First-principles data

## NdCoSi (space group No. 129), NM calculation
r2SCAN+rVV10 results
formation energy from the elements: -0.6 eV per atom

## GaSn$_{3}$I$_{5}$Cl$_{4}$ (space group No. 147)
DFT-r2SCAN results
formation energy from the elements: -0.8 eV per atom

## Sc3IrS6 (space group Fdd2)
r2SCAN+rVV10 results
formation energy from the elements: -1.7 eV per atom

## FeSb$_{8}$(BF$_{4}$)$_{7}$F$_{36}$ (space group No. 8)
r2SCAN+rVV10 results
formation energy from the elements: -2.6 eV per atom

## ScGeO (space group No. 129)
DFT-r2SCAN results
formation energy from the elements: -2.3 eV per atom

## Ta$_{22}$TlGa$_{5}$SnC$_{16}$ (space group No. 156)
DFT-r2SCAN results
formation energy from the elements: -0.6 eV per atom

## Ta2W15In2Sb (space group Amm2)
DFT-r2SCAN results
formation energy from the elements: 0.0 eV per atom

## LiSb(BO$_{3}$)$_{2}$ (space group No. 148)
DFT-HSE06 results
formation energy from the elements: -2.1 eV per atom

## LiInTe$_{2}$ (space group No. 122)
HSE06+D3 results
formation energy from the elements: -0.7 eV per atom

## La$_{3}$Fe$_{2}$Sb$_{6}$ (space group No. 67)
DFT-r2SCAN results
formation energy from the elements: -0.8 eV per atom

## Rb$_{2}$Ti$_{2}$O$_{5}$ (space group No. 55)
DFT-r2SCAN results
formation energy from the elements: -2.8 eV per atom

## MoNi$_{14}$Si (space group No. 123)
DFT-r2SCAN results
formation energy from the elements: -0.1 eV per atom

## La$_{2}$Zn$_{2}$SbAsO$_{2}$ (space group No. 99)
DFT-HSE06 results
formation energy from the elements: -1.9 eV per atom

## Sc$_{2}$ZrGa (space group No. 63)
DFT-r2SCAN results
formation energy from the elements: -0.3 eV per atom

## CuIn11W12O48 (space group Fmmm)
r2SCAN+U results
formation energy from the elements: -2.0 eV per atom

## NiAuSn$_{2}$ (space group No. 164)
DFT-r2SCAN results
formation energy from the elements: -0.2 eV per atom

## GeV2O7 (space group Pa-3)
r2SCAN+U results
formation energy from the elements: -2.2 eV per atom

## CdIn$_{2}$SiP$_{4}$ (space group No. 121)
r2SCAN+rVV10 results
formation energy from the elements: -0.3 eV per atom

## MgCdO$_{2}$ (space group No. 122)
DFT-HSE06 results
formation energy from the elements: -1.8 eV per atom

## Ca$_{2}$BiSbO$_{6}$ (space group No. 14)
DFT-r2SCAN results
formation energy from the elements: -2.2 eV per atom

## Sc$_{2}$Ti$_{2}$N$_{5}$H (space group No. 5)
DFT-HSE06 results
formation energy from the elements: -1.5 eV per atom

## ZnFe2(SeO4)4 (space group P-1)
r2SCAN+U results
formation energy from the elements: -1.0 eV per atom

## Ga$_{2}$Cr$_{11}$S$_{16}$ (space group No. 12)
DFT-r2SCAN results
formation energy from the elements: -0.9 eV per atom

## Mg$_{3}$Rh$_{2}$Pd$_{2}$Pb (space group No. 123)
DFT-r2SCAN results
formation energy from the elements: -0.5 eV per atom